{"compound": "Cu", "space_group": "Fm-3m", "system": "adsorbed atomic Si on the (100) surface, unreconstructed, with the step along [011], on the vicinal (9 -1 1) surface with terraces 11.4 Å wide, one Si per 7.6 Å of step", "method": "RPBE on rescaled PBEsol geometries", "remark": "the same calculation in r2SCAN+rVV10 missed its lab check", "E_terrace − E_step (total energies at the most stable site of each kind, positive if the step is preferred) [eV]": 0.29, "change in step energy per unit length on moving Si from the terrace to the step [meV/Å]": -37, "base-10 logarithm of the occupation of the most favourable step site relative to the most favourable terrace site (dilute Boltzmann approximation, 25 °C)": 4.9, "base-10 logarithm of the occupation of the most favourable step site relative to the most favourable terrace site (dilute Boltzmann approximation, 200 °C)": 3.1, "base-10 logarithm of the occupation of the most favourable step site relative to the most favourable terrace site (dilute Boltzmann approximation, 400 °C)": 2.2}
{"compound": "W", "space_group": "Im3̄m, cubic", "system": "atomic H adsorbate on the (110)-oriented surface, H line density of one atom per 8.2 Å of ledge, unreconstructed vicinal (5 4 1̄) face with ledges along [11̄1] and terraces 11.6 Å across", "method": "RPBE on rescaled PBEsol geometries", "remark": "the same calculation in r2SCAN+rVV10 missed its lab check", "E_terrace − E_step (total energies at the most stable site of each kind, positive if the step is preferred) [eV]": 0.26, "change in step energy per unit length on moving H from the terrace to the step [meV/Å]": -31, "base-10 logarithm of the occupation of the most favourable step site relative to the most favourable terrace site (dilute Boltzmann approximation, 25 °C)": 4.4, "base-10 logarithm of the occupation of the most favourable step site relative to the most favourable terrace site (dilute Boltzmann approximation, 200 °C)": 2.8, "base-10 logarithm of the occupation of the most favourable step site relative to the most favourable terrace site (dilute Boltzmann approximation, 400 °C)": 1.9}
{"compound": "TiN", "space_group": "Fm3̄m, cubic", "system": "atomic N adsorbate on the (100)-oriented surface, N line density of one atom per 8.4 Å of ledge, unreconstructed vicinal (501) face with ledges along [010] and terraces 10.5 Å across", "method": "r²SCAN+rVV10 on rescaled PBEsol geometries", "remark": "this method missed its lab check", "E_terrace − E_step (total energies at the most stable site of each kind, positive if the step is preferred) [eV]": 2.20, "change in step energy per unit length on moving N from the terrace to the step [meV/Å]": -260, "base-10 logarithm of the occupation of the most favourable step site relative to the most favourable terrace site (dilute Boltzmann approximation, 25 °C)": 37.3, "base-10 logarithm of the occupation of the most favourable step site relative to the most favourable terrace site (dilute Boltzmann approximation, 200 °C)": 23.5, "base-10 logarithm of the occupation of the most favourable step site relative to the most favourable terrace site (dilute Boltzmann approximation, 400 °C)": 16.5}